When an Y substitutional on Mo (12-fold site) in Mo3B2 (P4/mbm) (8.33% Y) is calculated with r²SCAN, the lattice parameter a is 6.087 Å, the lattice parameter c is 3.176 Å, the ⟨d⟩ from the doped site to its 12 NNs is 2.712 Å and the volume change per atom is 3.552 %.